polar Pca2₁ phase of Hf₀.₂₅Zr₀.₇₅O₂ with 3.12 cat.% Si, unstressed, a single quasi-random Zr₂₄Hf₇SiO₆₄ supercell, uniform P reversal in which polar and spacer layers trade places; HSE06 on r2SCAN+rVV10 geometries (remark: not checked against measurements; may be too low, as this method's own top may lie elsewhere; another path to the same state is lower); switching barrier: 29.4 meV per formula unit
shorted capacitor of wurtzite Al0.67Sc0.33N (0001) on Pt(111) and under Nb-ended NbN(111), 8 cation planes thick, ordered alloy with zigzag chains of the rarer cation, fcc Pt and rock-salt NbN strained to fit the film, abrupt single-domain model, polarized away from the top interface; spin-polarized r2SCAN+rVV10 on geometries relaxed without spin (remark: the same calculation in HSE06 missed its lab check; the top electrode is strained by up to 5.0%); electron barrier (interface that the polarization points away from): 1.24 eV; electron barrier (interface that the polarization points toward): 2.24 eV; hole barrier (interface that the polarization points away from): 2.13 eV; hole barrier (interface that the polarization points toward): 1.13 eV
overall reaction 3 Ni(CO)₄(g) + 1 Al(CH₃)₃(g) ⟶ Ni₃Al(s) + 12 CO(g) + 3 CH₃(g); optB88-vdW//rev-vdW-DF2 (remark: this method missed its lab check, putting depositions too far uphill); electronic reaction energy: 11.93 eV; reaction free energy with each gas at 1 bar (200 °C): 4.00 eV; reaction free energy with each gas at 1 bar (300 °C): 2.52 eV; reaction free energy with each gas at 1 bar (400 °C): 1.06 eV
Ge dangling bond with two Ge and one O back bonds near the Ge(001)/Al₂O₃ interface, 0.3 Å into the Ge from interface 2, the lower (001) face of Ge against Al2O3, total charge 0, reaction: Ge-H → H in one of that atom's back bonds; r2SCAN + transition-state theory with a kT/h prefactor (remark: one path at one site in one model; not checked against measurements); log10 of the zero-point-corrected forward rate per second (at 125 °C): 1.6; log10 of the zero-point-corrected forward rate per second (at 400 °C): 6.4
monoclinic ZrO₂(1̄11) hydroxylated to 4.5 bridged OH groups/nm², surface O atom (bonded to Zr, and to Hf of the adsorbate; 0.6 Å above the adsorbate-free surface's top heavy atom) beside the adsorbed product of the step O-H* + O-Hf(NMe2)3* → (O)2Hf(NMe2)2* + HNMe2 (earlier: Hf(NMe2)4 binds at O-H and loses NMe2 as HNMe2), surface concentration Γ = 0.75 nm⁻²; r2SCAN ΔSCF on r2SCAN+rVV10 geometries (remark: its lab check passed, but had no case like this; the product may have lower forms); core-level O 1s binding energy (from the vacuum level of the adsorbate-free surface, calibrated to one measured line): 533.57 eV; core-level O 1s binding-energy shift (relative to the substrate's own line): -1.09 eV; initial-state part of the O 1s shift (relative to the substrate's own line): -1.15 eV; final-state (screening) part of the O 1s shift (relative to the substrate's own line): 0.06 eV
4H-SiC, Mg incorporated on the Si sublattice neighboring B incorporated on the C sublattice, at the hexagonal Si site and the quasi-cubic C site, total magnetic moment 2 μB (charge +1) and 1 μB (charge 0), metastable state of charge +1; HSE (remark: one charge is never the lowest (negative U)); transition level above valence band (+1/0): 0.27 eV; transition level below conduction band (+1/0): 2.87 eV
GaN, Be incorporated on the Ga sublattice neighboring Al incorporated on the Ga sublattice, charge 0, spin 1/2, about Cs symmetry, nucleus: Al with 4 N at 1.88 to 1.90 Å, part of the defect, 1.89 Å from the atom with the most spin; PBEsol on HSE06 geometries (remark: the isotropic part lacks core polarization); isotropic ²⁷Al hyperfine coupling a: -19.8 MHz; axial ²⁷Al hyperfine coupling b (A∥ = a + 2b): 0.75 MHz
F/Si(100)-(2×1) (1 ML, one F per dimer atom), Ti atom (in C6H18N3Ti; bonded to 3 N, and to F of the surface) of reacted Ti(NMe2)4 (split into C6H18FN3Ti (with F from the slab, with no bond to the surface) and C2H6N (on Si)), surface concentration Γ = 0.85 nm⁻²; r2SCAN ΔSCF on r2SCAN+rVV10 geometries (remark: not checked against measurements; other products may be lower; less sure for a transition metal in a compound); core-level Ti 2p3/2 binding-energy shift (relative to Ti bonded to 4 N in gaseous Ti(NMe2)4): 1.20 eV; initial-state part of the Ti 2p3/2 shift (relative to Ti bonded to 4 N in gaseous Ti(NMe2)4): 2.01 eV; final-state (screening) part of the Ti 2p3/2 shift (relative to Ti bonded to 4 N in gaseous Ti(NMe2)4): -0.81 eV